Calculations on the neutral silver vacancy in RhAg2In (P4/mmm, no. 123) (calculated in a cell of 32 atoms) with vdW-DF yield a mean density of states in a window of roughly ±0.4 eV centred on E_F of 0.298 states/eV per atom.

Calculations on sulfur incorporated on the oxygen sublattice (4-fold site) in La2ScPdO6 (C2/m, no. 12) (1 out of 18) with HSE12 (remark: doubtful: the cells may differ in a second way, such as a distortion that only some of them made, so their differences needn't come from the stated change) yield a mean density of states in a window of roughly ±0.4 eV centred on E_F of 0.083 states/eV per atom.

Calculations on Y5Mo2S12 (C2/m, no. 12) with DFT (PBEsol) yield a calculated E_gap of 0.00 eV.

Calculations on the neutral phosphorus vacancy (site 2 of 2) in In6NP2As3 (P1, no. 1) (calculated in a cell of 24 atoms) with r²SCAN+D3(BJ) yield a calculated energy of the lowest unoccupied state relative to the highest occupied state of 0.000 eV.

With HSE06 hybrid DFT, we obtain for a (100)-oriented surface of Ni2AuZn (Pmmn, no. 59) (slab thickness = 6.4 Å) a mean density of states in a window of roughly ±0.2 eV centred on E_F of 0.405 states/eV per atom.

With MACE-MPA-0+D3(BJ) (machine-learned potential), we obtain for MgZn2HgTe4 (I-4, no. 82) a bulk elastic modulus of 46 GPa.

Calculations on a (001)-oriented surface of ZnAs2 (P4_32_12, no. 96) (slab thickness = 14.5 Å) with PBEsol+U (remark: doubtful: it includes the strain energy of another functional's geometry) yield a γ_surf of 0.42 J/m².

Measurements on UBi2 (P4/nmm) find an ordered moment of 2.1 μB (for U, 80 K). Calculations on UBi2 (P4/nmm, no. 129) with DFT-LDA (remark: not the ground state) yield a mean density of states in a window of roughly ±0.2 eV centred on E_F of 3.325 states/eV per atom, a spin polarization ratio near the Fermi energy of 85.94 % and a maximum atom-resolved spin moment of 1.904 μ_B.

With BEEF-vdW, we obtain for Ti2V8GeSi5 (P1, no. 1) a mean density of states in a window of roughly ±0.4 eV centred on E_F of 0.824 states/eV per atom.

With OFR2, we obtain for Mg substituting for Li in Li2Sn2Se3 (P-1) (1 in 10) (remark: doubtful: it includes the strain energy of another functional's geometry) an energy of substitution of 0.63 eV.

Calculations on a (010)-oriented surface of Cd2HgZn2S5 (Cm, no. 8) (slab thickness = 7.9 Å) with r2SCAN meta-GGA yield a calculated E_gap of 2.00 eV.

With HSE06 hybrid DFT, we obtain for tantalum incorporated on the niobium sublattice in Nb2Mn3Al (P6_3/mmc, no. 194) (1 out of 12) (remark: doubtful: the cell isn't fully relaxed) a mean density of states in a window of roughly ±0.4 eV centred on E_F of 0.573 states/eV per atom, a spin polarization ratio near the Fermi energy of 9.01 %, a net μ_spin per cell of 51.59 μ_B and a maximum atom-resolved spin moment of 3.928 μ_B.